Ag4BrI3 [Pm-3m, No. 221] | SevenNet-0 (machine-learned potential) | G_VRH 10.13 GPa | E_VRH 27.90 GPa | max. Γ phonon freq. (computed cell) 85.89 cm⁻¹ | alloy formation enthalpy from the Fm-3m parent compounds AgBr and AgI -1.314 meV/atom | Poisson's ratio from the Hill-averaged bulk and shear moduli 0.378 | longitudinal wave speed cL in a polycrystal 2.804 km s⁻¹
AsB4N2P [P3m1, No. 156] | SevenNet-0 (machine-learned potential) (remark: doubtful: it relaxed to a cell whose proportions differ from the given one's by over 8%) | G_VRH 95.40 GPa | E_VRH 260.4 GPa | C11 469.0 GPa | C12 330.5 GPa | C13 186.4 GPa | C33 544.1 GPa
Ge2N4Sn [P21/m, No. 11] | r²SCAN | G_VRH 60.86 GPa | E_VRH 163.2 GPa | max. Γ phonon freq. (computed cell) 905.4 cm⁻¹ | alloy formation enthalpy from the P63/m parent compounds Sn3N4 and Ge3N4 38.39 meV/atom
S6Sc2Sr3 [I4/mmm, No. 139] | PET-MAD-S 1.6 (machine-learned potential) | G_VRH 21.71 GPa | E_VRH 57.34 GPa | C11 85.08 GPa | C12 49.10 GPa | C13 28.68 GPa | C33 96.52 GPa
Ga3InSb4 [P-43m, No. 215] | MACE-MPA-0 (machine-learned potential) | G_VRH 23.05 GPa | E_VRH 59.47 GPa | max. Γ phonon freq. (computed cell) 195.7 cm⁻¹ | alloy formation enthalpy from the F-43m parent compounds InSb and GaSb 7.07 meV/atom | Poisson's ratio from the Hill-averaged bulk and shear moduli 0.290 | calculated Vickers hardness (empirical relation) 3.480 GPa
Ca2Ir2O5S [Cm, No. 8] | SevenNet-l3i5 (machine-learned potential) | G_VRH 52.81 GPa | E_VRH 138.8 GPa | max. Γ phonon freq. (computed cell) 632.5 cm⁻¹ | alloy formation enthalpy from the Cmcm parent compounds CaIrO3 and CaIrS3 103.3 meV/atom | Poisson's ratio from the Hill-averaged bulk and shear moduli 0.314 | longitudinal wave speed cL in a polycrystal 5.074 km s⁻¹
Pd6SiGe2 [P3] | MACE-MPA-0 (machine-learned potential) | G_VRH 41.82 GPa | E_VRH 114.6 GPa | max. Γ phonon freq. (computed cell) 300.9 cm⁻¹ | alloy formation enthalpy from the P31m parent compounds Pd2Si and Pd2Ge 5.317 meV/atom | Poisson's ratio from the Hill-averaged bulk and shear moduli 0.370 | longitudinal wave speed cL in a polycrystal 4.539 km s⁻¹
Ge3Si2Sn [P3m1, No. 156] | PBEsol | G_VRH 43.00 GPa | E_VRH 106.5 GPa | C11 127.4 GPa | C12 39.89 GPa | C13 32.28 GPa | C33 145.3 GPa
Co [Im-3m, No. 229] | MEAM (force field) | G_VRH 79.22 GPa | E_VRH 209.6 GPa | C11 240.7 GPa | C12 174.9 GPa | C44 140.7 GPa | Poisson's ratio from the Hill-averaged bulk and shear moduli 0.323; vs expt.: Co (P63/mmc): shear modulus 76.5 GPa; Co (fcc + hcp): Poisson's ratio 0.32 (polycrystal, cast, mixed 33% fcc and 67% hcp); Co (α): Young's modulus 210 GPa (298 K)
C3Hf2N3Nb2Zr2 [Pm, No. 6] | PET-OMat-S (machine-learned potential) | G_VRH 149.7 GPa | E_VRH 373.8 GPa | max. Γ phonon freq. (computed cell) 631.9 cm⁻¹ | alloy formation enthalpy from the Pm parent compounds Hf4Nb2C3N3 and Zr4Nb2C3N3 1.358 meV/atom
Al2AsP [P-4m2, No. 115] | PBEsol | G_VRH 42.28 GPa | E_VRH 107.7 GPa | alloy formation enthalpy from the F-43m parent compounds AlAs and AlP 6.752 meV/atom | Poisson's ratio from the Hill-averaged bulk and shear moduli 0.274 | longitudinal wave speed cL in a polycrystal 6.663 km s⁻¹ | S-wave velocity of the polycrystalline material 3.719 km s⁻¹
zinc blende AsGa [F-43m, No. 216] | PET-MAD-S 1.6 (machine-learned potential) | G_VRH 40.69 GPa | E_VRH 100.3 GPa | C11 99.96 GPa | C12 43.82 GPa | C44 52.19 GPa | Poisson's ratio from the Hill-averaged bulk and shear moduli 0.233; vs expt.: shear modulus 48.8 GPa (zincblende, isotropic polycrystal average), Young's modulus 118 GPa, C11 118.77 GPa (zincblende, single crystal, 298 K, adiabatic), C12 53.8 GPa (zincblende, 300 K, recommended value), C44 59.4 GPa (zinc blende, 300 K), Poisson's ratio 0.29 (sphalerite)
GeO8Si2Sn [C2, No. 5] | MACE-MPA-0 (machine-learned potential) | G_VRH 24.59 GPa | E_VRH 50.40 GPa | max. Γ phonon freq. (computed cell) 1042 cm⁻¹ | alloy formation enthalpy from the C2221 parent compounds GeSiO4 and SnSiO4 -0.806 meV/atom
GeHf2O16Si3Zr2 [P-4m2, No. 115] | SevenNet-0 (machine-learned potential) | G_VRH 89.62 GPa | E_VRH 234.4 GPa | max. Γ phonon freq. (computed cell) 998.8 cm⁻¹ | alloy formation enthalpy from the I-4m2 parent compounds HfZrSi2O8 and HfZrGe2O8 4.490 meV/atom
NiPt3Sb4Y4 [P-43m, No. 215] | SevenNet-l3i5 (machine-learned potential) | G_VRH 36.53 GPa | E_VRH 97.26 GPa | max. Γ phonon freq. (computed cell) 179.7 cm⁻¹ | alloy formation enthalpy from the F-43m parent compounds YNiSb and YPtSb -2.682 meV/atom | Poisson's ratio from the Hill-averaged bulk and shear moduli 0.331 | longitudinal wave speed cL in a polycrystal 4.073 km s⁻¹
MgS5Zn4 [Imm2, No. 44] | MACE-MPA-0 (machine-learned potential) | G_VRH 27.55 GPa | E_VRH 72.76 GPa | max. Γ phonon freq. (computed cell) 335.8 cm⁻¹ | Poisson's ratio from the Hill-averaged bulk and shear moduli 0.321 | longitudinal wave speed cL in a polycrystal 5.409 km s⁻¹ | S-wave velocity of the polycrystalline material 2.780 km s⁻¹